Simulation summary

Crystal; Space group; Method; Bulk modulus B [GPa]
monoclinic Mg5Zn3S6SeTe; Cm; SevenNet-l3i5+D3(BJ) (machine-learned potential); 59
monoclinic HfTiV2O8; Pm; MACE-MPA-0 (machine-learned potential); 77